{"formula": "Mg2ZrTiO6", "sg": "R3", "xc": "mTASK", "strong-absorption onset (α = 10 μm⁻¹) [eV]": 4.983, "589 nm reflectivity [%]": 10.94, "589 nm refractive index": 1.988, "extinction coefficient at 589 nm": 0.000, "193 nm refractive index": 2.367, "extinction coefficient at 193 nm": 0.665}
{"formula": "monoclinic Lu2NbVO8", "sg": "C2", "xc": "r2SCAN", "strong-absorption onset (α = 10 μm⁻¹) [eV]": 3.484, "589 nm reflectivity [%]": 17.15, "589 nm refractive index": 2.414, "extinction coefficient at 589 nm": 0.000, "193 nm refractive index": 2.302, "extinction coefficient at 193 nm": 0.971}
{"formula": "orthorhombic Cu2CoI4", "sg": "Fmm2", "case": "+2.25% (001) biaxial strain", "xc": "HSE06", "strong-absorption onset (α = 10 μm⁻¹) [eV]": 2.731, "589 nm reflectivity [%]": 17.25, "589 nm refractive index": 2.421, "extinction coefficient at 589 nm": 0.000, "193 nm refractive index": 2.408, "extinction coefficient at 193 nm": 0.671}
{"formula": "tetragonal AuAlSnSe4", "sg": "I-4", "xc": "r²SCAN0", "strong-absorption onset (α = 10 μm⁻¹) [eV]": 2.967, "589 nm reflectivity [%]": 22.81, "589 nm refractive index": 2.829, "extinction coefficient at 589 nm": 0.000, "193 nm refractive index": 2.288, "extinction coefficient at 193 nm": 1.558}